DFT (r2SCAN) predicts that cubic ZnS (F-43m) with a 3.12% Br fraction on the S sublattice (8.0×10²⁰ cm⁻³) (periodic charge-neutral doping, pristine r2SCAN lattice constants, SOC not included) (remark: not checked against measurements) has a number of free electrons donated by each dopant atom of 1. G0W0@ωB97X-D3(BJ)//ωB97X-D3(BJ) predicts that gaseous NiCp(OH) (name: (cyclopentadienyl)(hydroxo)nickel) (remark: not checked against measurements) has an E_B of occupied level 19 (numbered from the HOMO, degenerate levels grouped) of 17.9 eV, an E_B of occupied level 20 (numbered from the HOMO, degenerate levels grouped) of 18.4 eV, an E_B of occupied level 21 (numbered from the HOMO, degenerate levels grouped) of 22.9 eV, an E_B of occupied level 22 (numbered from the HOMO, degenerate levels grouped) of 27.5 eV and an E_B of occupied level 23 (numbered from the HOMO, degenerate levels grouped) of 29.0 eV. PBEsol on HSE06 geometries gives the Pt_{Si}–Se_{Si} center in silicon (charge 0, spin 1, about C3v symmetry, nucleus: Se with 3 Si at 2.42 Å and 1 Pt at 2.50 Å, part of the defect, 2.5 Å from the atom with the most spin) (remark: the ground state is unsure; a mean over unlike nuclei or directions; not a gapped ground state in this method; sensitive to the k-mesh) a local spin population from Voronoi analysis of 0.047 electrons. rev-vdW-DF2 gives an ordered monolayer of the sulfonic acid C6H6O3S (R-SO3H → RSO3* + ½ H2, R = phenyl) on clean Rh(111) single-crystal surface (packing density 4.6 molecules/nm², 2 per supercell) (remark: this kind of calculation missed its lab check; such tilts were far too large) an average chain tilt angle with respect to the surface normal of 1 °.